We ran r²SCAN+U on tetragonal K₇CuTa₈O₂₄ (P4mm) and found that its shear modulus is 109 GPa and its Young's modulus is 273 GPa.

When trigonal K₆Mo₂O₉ (P3̄m1) is calculated with r²SCAN, the shear modulus is 11 GPa and the Young's modulus is 29 GPa.

When rhombohedral Ge₁₇Se₂ (R3̄m) is calculated with r²SCAN+rVV10, the shear modulus is 46 GPa and the Young's modulus is 114 GPa.

When rhombohedral LiBiO₃ (lithium bismuthate) (R3̄) is calculated with r²SCAN+rVV10, the shear modulus is 26 GPa and the Young's modulus is 69 GPa.